First-principles data

r2SCAN gives Ba2PaVO6 (barium protactinium vanadium oxide) (Fm-3m, no. 225) a volume per atom of 14.8 Å³/atom.

r²SCAN+U gives As2MnO8Sr (C2/m, no. 12) an average electron effective mass of 20.00 m₀.